Simulation summary

Task: estimate the PBEsol result for Ge$_2$N$_2$O (Cmc2$_1$, no. 36) (+1% [010] uniaxial strain).
Answer: longest distance from N to its first shell of neighbours 1.850 Å and mean transverse strain -0.136 %

Task: estimate the PBEsol result for ferroelectric NNaO$_2$ (+0.8% [010] uniaxial strain).
Answer: longest distance from N to its first shell of neighbours 1.263 Å and mean transverse strain -0.279 %

Q: What does PBEsol give for Al$_2$B$_2$GaN$_5$ (Cm, no. 8) (+1% [001] uniaxial strain)?
A: The longest distance from N to its first shell of neighbours is 1.918 Å and the mean transverse strain is -0.294 %.

Task: estimate the PBEsol result for Ga3B3N5As (Cm) (+0.8% uniaxial strain along [100]).
Answer: longest distance from N to its first shell of neighbours 1.847 Å and mean transverse strain -0.268 %